{"formula": "Mn6Co5Ru", "sg": "Immm", "xc": "r2SCAN meta-GGA", "shear modulus [GPa]": 104, "E [GPa]": 266, "Poisson ratio": 0.28, "crystal density [g/cc]": 8.48, "bulk modulus under hydrostatic loading [GPa]": 201, "universal anisotropy index (5G_V/G_R + K_V/K_R − 6)": 0.43}
{"formula": "SmCuSi", "sg": "P6_3/mmc", "xc": "r2SCAN meta-GGA", "shear modulus [GPa]": 53.8, "E [GPa]": 136, "Poisson ratio": 0.27, "crystal density [g/cc]": 6.85, "bulk modulus under hydrostatic loading [GPa]": 94.4, "universal anisotropy index (5G_V/G_R + K_V/K_R − 6)": 1.0}
{"formula": "Y3Mg3Rh2Ag", "sg": "P-62m", "xc": "r2SCAN meta-GGA", "shear modulus [GPa]": 26.5, "E [GPa]": 71.2, "Poisson ratio": 0.35, "crystal density [g/cc]": 5.63, "bulk modulus under hydrostatic loading [GPa]": 77.1, "universal anisotropy index (5G_V/G_R + K_V/K_R − 6)": 0.34}
{"formula": "β″-MgAl3", "xc": "r2SCAN meta-GGA", "shear modulus [GPa]": 43.4, "E [GPa]": 109, "Poisson ratio": 0.26, "crystal density [g/cc]": 2.53, "bulk modulus under hydrostatic loading [GPa]": 75.0, "universal anisotropy index (5G_V/G_R + K_V/K_R − 6)": 0.10}